Computed values

Calculations on monoclinic GaIn$_7$Te$_8$ (C2, monoclinic) with SOGGA11 yield a computed E$_{gap}$ (HOMO-LUMO) of 0.000 eV.

With MACE-MPA-0 (machine-learned potential), we obtain for $\mathrm{Se_{As}}$ in trigonal Al$_4$N$_2$PAs (P3m1, trigonal) (1 out of 4) a substitution energy E$_{sub}$ of -0.4 eV.

With LDA, we obtain for a (010)-oriented monoclinic ZnMg$_3$O$_4$ surface (Cm, monoclinic) (8.2-Å-thick slab) an EA of 3.4 eV.

Calculations on the (100) surface of AgIBr2 (C2/m) (3.7 Å film) with r2SCAN yield an average nearest-neighbour interatomic distance of 2.748 Å, a geometric slab thickness excluding atomic radii of 2.096 Å and a shortest interatomic distance of 2.736 Å.

With PBEsol, we obtain for the (100) surface of CrBO4 (I-4) (4.6 Å film) an EA of 6.3 eV.

Calculations on $\mathrm{F_{i}}^{0}$ in monoclinic Y$_4$Se$_5$Te (C2/m, monoclinic) (30-atom supercell, elemental reference states) with r2SCAN+rVV10 yield a defect formation energy of -2.5 eV.

Calculations on rhombohedral ZnCd$_4$S$_4$Se (R3m, rhombohedral) with HSE06 yield a ΔE$_f$ of -0.8 eV/atom.

Calculations on a (110)-oriented tetragonal AlPt$_5$ surface (P4/mmm, tetragonal) (5.9-Å-thick slab) with mBEEF yield a work function φ of 5.5 eV.

With r2SCAN+D4, we obtain for Hg2Zn2S3Te (P3m1) (remark: doubtful: it includes the strain energy of another functional's geometry) a ΔE$_f$ of -0.5 eV/atom.

With PBEsol, we obtain for CoNiCu2 (P-6m2) a C$_{12}$ of 167.3 GPa, a C$_{13}$ of 108.4 GPa, a C$_{33}$ of 348.3 GPa, a C$_{44}$ of 55.98 GPa, a largest local magnetic moment (spin contribution) of 1.609 μB and an isotropic Poisson ratio (VRH) of 0.328.

Calculations on orthorhombic AlGaAsSb (Pmm2, orthorhombic) with PBEsol yield a mean atomic volume of 26 Å^3/atom.

With r2SCAN+D3(BJ), we obtain for a (11$\bar{2}$0)-oriented rhombohedral Li$_2$HCl surface (R$\bar{3}$m, rhombohedral) (15.0-Å-thick slab) an EA of 1.4 eV.